Formula; Case; Method; W–H distance [Å]; Central atom–ligand distance d(W–F) [Å]; F–W–F angle [degrees]; F–W–H angle [degrees]
gaseous WHF2⁺; triplet, cation of: difluorohydridotungsten; ωB97X-D3(BJ); 1.678; 1.784; 144; 108